Q: What does PBEsol give for orthorhombic CuK3O32Pd24Pr4 in Imm2, orthorhombic (remark: 4f moments left out; the magnetic order is undecided)?
A: The highest magnetic moment on any atom is 0.22 μ_B, the μ_0M_s is 0.00 T, the absolute spin polarisation at the Fermi level is 30 % and the energy advantage of parallel spin alignment over the best alternative arrangement is 0.0 meV per magnetic atom.

Q: What does r2SCAN give for orthorhombic O3ScTi in Pnma, orthorhombic?
A: The highest magnetic moment on any atom is 0.61 μ_B, the μ_0M_s is 0.22 T and the energy advantage of parallel spin alignment over the best alternative arrangement is 9 meV per magnetic atom.

Task: estimate the r²SCAN+U+rVV10 result for tetragonal Cu2O5TlV in P4mm, tetragonal.
Answer: highest magnetic moment on any atom 0.61 μ_B, μ_0M_s 0.00 T and energy advantage of parallel spin alignment over the best alternative arrangement -161 meV per magnetic atom

Task: estimate the r2SCAN result for orthorhombic CrGa2La3O9 in P212121, orthorhombic.
Answer: highest magnetic moment on any atom 2.35 μ_B, μ_0M_s 0.00 T and energy advantage of parallel spin alignment over the best alternative arrangement -27 meV per magnetic atom

Task: estimate the r2SCAN result for rhombohedral Co3Ir in R-3m, rhombohedral.
Answer: highest magnetic moment on any atom 2.03 μ_B, μ_0M_s 0.00 T, absolute spin polarisation at the Fermi level 0.00 % and energy advantage of parallel spin alignment over the best alternative arrangement -6 meV per magnetic atom

Q: What does r²SCANh give for NaCaMg4Cr4Si5O20(AsO4) in I-4c2?
A: The highest magnetic moment on any atom is 2.42 μ_B, the μ_0M_s is 0.00 T and the energy advantage of parallel spin alignment over the best alternative arrangement is -1 meV per magnetic atom.

Task: estimate the r2SCAN result for rhombohedral C9Hf7Sc3 in R-3m, rhombohedral (remark: the magnetic order is undecided).
Answer: highest magnetic moment on any atom 0.01 μ_B, μ_0M_s 0.02 T and absolute spin polarisation at the Fermi level 48 %

Task: estimate the r²SCAN+rVV10 result for hexagonal CaMg2Sc3 in P-6m2, hexagonal.
Answer: highest magnetic moment on any atom 0.40 μ_B, μ_0M_s 0.00 T, absolute spin polarisation at the Fermi level 0.00 % and energy advantage of parallel spin alignment over the best alternative arrangement -18.8 meV per magnetic atom